Calculated properties

Calculations on Pb2I3Br (space group No. 164) (using the Ba2I3Br cell parameters) with r2SCAN-L (remark: doubtful) yield a hole effective mass mh* harmonically averaged over directions of 1.363 mₑ.
Calculations on BiSbOSe2 (space group No. 36) with WC yield a hole effective mass mh* harmonically averaged over directions of 0.484 mₑ.
Calculations on Pb2CdBr6 (space group No. 162) with r2SCAN+rVV10 yield a hole effective mass mh* harmonically averaged over directions of 0.800 mₑ.
Calculations on Li5PTe (space group No. 123) with MS2 yield a hole effective mass mh* harmonically averaged over directions of 0.524 mₑ.
Calculations on C4H12Sb10S8 (space group No. 2) (pressure: 2 GPa) with r2SCAN+D3(BJ) yield a hole effective mass mh* harmonically averaged over directions of 1.086 mₑ.
Calculations on MgCu2SiSSe3 (space group No. 8) ((001) biaxial strain, ε∥ = +1.6%, ε⊥ = 0) with PBEsol yield a hole effective mass mh* harmonically averaged over directions of 0.379 mₑ, an E_strain of 5.098 meV/atom and a mean biaxial stress (tension positive) of 2.384 GPa.
Calculations on Y2GaAlN4 (space group No. 12) with PBEsol yield a hole effective mass mh* harmonically averaged over directions of 0.521 mₑ.
Calculations on wurtzite-kesterite copper zinc silicon sulfide (-1% axial strain in the [100] direction) with r²SCAN yield a hole effective mass mh* harmonically averaged over directions of 0.858 mₑ, an E_strain of 0.891 meV/atom and an axial stress under uniaxial loading (tensile positive) of -1.582 GPa.
With r²SCAN, we obtain for 2H-YCuO2 (biaxially strained by +2.4% in the (10-10) plane) (remark: doubtful) a hole effective mass mh* harmonically averaged over directions of 2.141 mₑ.
With LAK, we obtain for ScBi2FeO6 (space group No. 148) a hole effective mass mh* harmonically averaged over directions of 1.625 mₑ and a largest local spin magnetic moment μ_spin of 4.157 μB.
With LDA, we obtain for AgSbS16F6 (space group No. 15) (pressure: 1.5 GPa) a hole effective mass mh* harmonically averaged over directions of 2.179 mₑ.
With PBEsol+D3, we obtain for C2H6N10O2 (space group P-1) a hole effective mass mh* harmonically averaged over directions of 3.223 mₑ.
With r²SCAN, we obtain for a nanosheet of ScSb3Se4Te2 (in-plane uniaxial ε = +1%, ⊥ shortest lattice translation) a hole effective mass mh* harmonically averaged over directions of 0.683 mₑ, an E_strain of 0.474 meV/atom and a uniaxial stress (tension positive) of 0.571 N/m.
With LDA, we obtain for LiNbCoAl (space group No. 216) a hole effective mass mh* harmonically averaged over directions of 0.346 mₑ.
With r2SCAN+SOC, we obtain for HgMg2SeTe2 (space group No. 21) a hole effective mass mh* harmonically averaged over directions of 0.456 mₑ.
Calculations on BiSb5S2Te7 (space group No. 8) with LDA (remark: doubtful: the gap is so narrow that the bands may be inverted) yield a hole effective mass mh* harmonically averaged over directions of 0.221 mₑ.
With r²SCAN, we obtain for YAuSnS3 (space group No. 63) a hole effective mass mh* harmonically averaged over directions of 0.354 mₑ.
Calculations on Al2SSe2 (space group Immm) with SCAN yield a hole effective mass mh* harmonically averaged over directions of 0.502 mₑ.
With rVV10, we obtain for LiH4PCO3 (space group P21/c) (+1.2% uniaxial strain along [010]) (remark: doubtful: the cell may not be fully relaxed) a hole effective mass mh* harmonically averaged over directions of 3.837 mₑ, an E_strain of 0.271 meV/atom and an axial stress under uniaxial loading (tensile positive) of 0.202 GPa.
Calculations on FeNb2O6 (space group P42/mnm) with r2SCAN+rVV10 (remark: doubtful: the gap is so narrow that the bands may be inverted) yield a hole effective mass mh* harmonically averaged over directions of 2.405 mₑ.
Calculations on C6H8Ga2O4 (space group P-1) with HSE06+D3(BJ) (remark: doubtful) yield a hole effective mass mh* harmonically averaged over directions of 1.207 mₑ.
With GLLB-SC, we obtain for KMg4PAs2 (space group P4/mmm) (at 3 GPa) a hole effective mass mh* harmonically averaged over directions of 0.634 mₑ.
With TASK, we obtain for KSrAs (space group No. 129) a hole effective mass mh* harmonically averaged over directions of 1.223 mₑ and an optical transition energy (median) of 5.473 eV.
With r²SCAN, we obtain for RbRhSe2 (space group No. 166) a hole effective mass mh* harmonically averaged over directions of 1.123 mₑ, a shear modulus (VRH average) of 31.68 GPa, a Hill-averaged Young's modulus of 80.52 GPa, an elastic modulus C11 of 122.7 GPa and an elastic modulus C12 of 36.79 GPa.